We ran r2SCAN+rVV10 on La5GaSe8 (space group I-4) and found that its electron band mass is 0.82 m_0.
We ran r2SCAN+rVV10 on RbAuGa2Br8 (space group P-3) and found that its ab-plane hole mass is 4.2 m_0 and its effective mass of holes in the c direction is 3.8 m_0.
We ran DFT-r2SCAN on Ca2Ni2Al (space group Immm) and found that its atomic volume is 20 Å^3/atom.
We ran r2SCAN+rVV10 shifted to the HSE06 gap on cotunnite-type barium chlorobromide and found that its n (E ∥ a, λ = 589 nm) is 1.83, its refractive index n_b at 589 nm is 1.83 and its refractive index along the c axis at 589 nm is 1.84.
When CsHgBr2F (space group P21/m) is calculated with r2SCAN+rVV10, the E_f is -1.5 eV/atom.
We ran DFT-r2SCAN on ScMgRu (space group Cmcm) and found that its scandium 3d occupation number per atom is 1.9, its E_F-referenced center of mass of the occupied Sc 3d partial DOS is -1.77 eV, its ruthenium 4d occupation number per atom is 7.8 and its E_F-referenced center of mass of the occupied Ru 4d partial DOS is -1.69 eV.
When MgHgSe2 (space group Cm) is calculated with r2SCAN+rVV10, the bulk modulus B_0 is 49 GPa.
We ran DFT-r2SCAN on BaSrPdSi3 (space group Fmmm) and found that its Fermi-level density of states is 0.42 per eV per atom.